{"formula": "PtV2S6", "case": "W substituting for V in a sheet, 1 in 6", "xc": "GGA-PBEsol", "E_vac − E_F [eV]": 5.18}
{"formula": "orthorhombic PbBa2F6(001) surface", "sg": "#71", "case": "thickness t = 12.8 Å", "xc": "r2SCAN+rVV10", "calculated electronic band gap [eV]": 5.10}
{"formula": "orthorhombic PdZrSb(001) surface", "sg": "#62", "case": "thickness t = 11.9 Å", "xc": "HISS", "N(E) within ~0.2 eV of E_F [states/eV per atom]": 0.509}
{"formula": "cubic BiIrSc(110) surface", "sg": "#216", "case": "thickness t = 9.0 Å", "xc": "r²SCAN", "mean nearest-neighbor separation [Å]": 2.653, "slab thickness between the outermost nuclei [Å]": 7.189, "smallest interatomic separation [Å]": 2.533}
{"formula": "monoclinic AgBrCl", "sg": "#8", "case": "2D slab, 1-layer slab", "xc": "optB86b-vdW", "N(E) within ~0.2 eV of E_F [states/eV per atom]": 0.986}
{"formula": "cubic Pt3Mg", "sg": "#221", "xc": "HSE06", "bulk modulus B_0 [GPa]": 204}
{"formula": "trigonal ordered Hf0.2Zr0.8Se1.4Te0.6", "sg": "#156", "case": "Bi on the Zr site (site 1 of 4), 8.33% Bi substitution", "xc": "r2SCAN+D3(BJ)", "a-axis lattice constant [Å]": 3.852, "c [Å]": 32.05, "mean dopant-site bond length (CN = 6) [Å]": 2.984, "ΔV_atom/V_atom [%]": 1.476}
{"formula": "orthorhombic AuCo2Sc5", "sg": "#69", "case": "Cu on the Au site, site fraction 1/4", "xc": "LDA", "remark": "doubtful: it includes the strain energy of another functional's geometry", "substitutional energy [eV]": 1.63}
{"formula": "trigonal BiSn5Cu4Au2", "sg": "#156", "case": "neutral Sn monovacancy (site 3 of 5), simulation box of 36 atoms", "xc": "HSE06", "N(E) within ~0.4 eV of E_F [states/eV per atom]": 0.317}
{"formula": "monoclinic Y4SiPTe2", "sg": "#10", "xc": "r²SCAN", "a-axis lattice constant [Å]": 7.245, "cell parameter along the b axis [Å]": 4.182, "c [Å]": 7.460}
{"formula": "monoclinic Bi5Y6Te", "sg": "#12", "xc": "SevenNet-0 (machine-learned potential)", "polycrystalline shear modulus in the Voigt-Reuss-Hill approximation [GPa]": 17.79, "E_Hill [GPa]": 48.19, "Poisson's ratio (Voigt–Reuss–Hill average)": 0.354, "longitudinal sound velocity v_l (polycrystalline) [km/s]": 3.245, "transverse wave speed c_T in a polycrystalline solid [km/s]": 1.541, "Debye temperature from elastic constants [K]": 163.4}
{"formula": "monoclinic SnPb7S4Se4", "sg": "#10", "xc": "r²SCAN", "a-axis lattice constant [Å]": 8.565, "cell parameter along the b axis [Å]": 6.082, "c [Å]": 9.565}
{"formula": "orthorhombic SnSrS2", "sg": "#31", "case": "neutral Sn monovacancy, pure-element reservoirs, 32-atom supercell", "xc": "LAK", "remark": "doubtful: it includes the strain energy of another functional's geometry", "formation energy [eV]": 0.31}
{"formula": "hexagonal InZr4C2S", "sg": "#187", "xc": "GGA-PBEsol", "V/N [Å^3/atom]": 16.5}
{"formula": "tetragonal vanadium(III) oxyfluoride(001) surface", "sg": "#92", "case": "thickness t = 9.1 Å", "xc": "r²SCAN", "net magnetization [μB/atom]": 0.67}
{"formula": "cubic AlZnPdTi(110) surface", "sg": "#216", "case": "thickness t = 6.5 Å", "xc": "MS-PBEl", "N(E) within ~0.2 eV of E_F [states/eV per atom]": 0.663}
{"formula": "tetragonal Ir2V(001) surface", "sg": "#141", "case": "thickness t = 5.8 Å", "xc": "r2SCAN+D3(BJ)-ATM", "calculated electronic band gap [eV]": 0.00}
{"formula": "roquesite (copper indium sulfide)", "xc": "SCAN+rVV10", "calculated largest E_g near the Fermi energy [eV]": 0.297, "calculated HOMO-LUMO gap [eV]": 0.297, "experiment": "band gap 1.5 eV (tetragonal, direct)"}
{"formula": "tetragonal NiPt2(100) surface", "sg": "#139", "case": "thickness t = 5.4 Å", "xc": "HSE06", "remark": "doubtful", "E_vac − E_F [eV]": 5.09}
{"formula": "cubic ZnNiCoTi(110) surface", "sg": "#216", "case": "thickness t = 10.2 Å", "xc": "LDA", "E_vac − E_F [eV]": 4.72}
{"formula": "rhombohedral VZr3S8", "sg": "#166", "xc": "PBEsol+DMFT", "maximum long-time d-shell magnetic moment in the paramagnetic phase [μ_B]": 1.031, "max. d-shell μ_inst [μ_B]": 1.895, "effective mass enhancement": 1.866}
{"formula": "monoclinic SnCr2Ag2S6(010) surface", "sg": "#12", "case": "thickness t = 10.7 Å", "xc": "GGA-PBEsol", "net magnetization [μB/atom]": 0.55}
{"formula": "tetragonal V2Sc", "sg": "#139", "xc": "SevenNet-l3i5 (machine-learned potential)", "heat of formation [eV per atom]": 0.10}
{"formula": "tetragonal Pb2AlTi5(100) surface", "sg": "#140", "case": "thickness t = 10.6 Å", "xc": "r²SCAN", "surface formation energy [J/m^2]": 1.54}